Calculated properties

According to transition-state theory on optB88-vdW//r²SCAN+rVV10, the reaction O-H* + Ru(EtCp)2 → O-Ru(EtCp)* + EtCpH (Ru(EtCp)2 = bis(ethylcyclopentadienyl)ruthenium) at a full inhibitor layer of methanesulfonic acid (bound by MeSO3H + OH* → CH3SO3* + H2O; 3.4 per nm²) on a-SiO2 (4.1 OH/nm²) (1.45 nm² cell, gas at 10 Pa) (remark: not checked against measurements; a spectator ligand has slipped on or left its metal; one patch of a glass that a learned potential made; the slab has a lower form; with estimated vibrations) has a kB T² d ln k/dT for the reaction from the adsorbed state at 250 °C of 3.28 eV, a log10 of the rate constant from the adsorbed state in s⁻¹ at 250 °C of -20.6 and a base-10 logarithm of the reactive sticking coefficient, 250 °C of -31.1.